Computed values

* rhombohedral F3Ni (space group R-3c): DFT (PBEsol) magnetic moment 0.25 μB/atom
* rhombohedral Ba2MnO6Se (space group R-3m): PBE+U magnetic moment 0.00 μB/atom
* HfZrVN3 (space group Imm2), +2% biaxial strain in the (001) plane: TPSS magnetic moment 0.27 μB/atom
* orthorhombic Gd2O2S3Ti (space group Pbam): PBE+U magnetic moment 0.00 μB/atom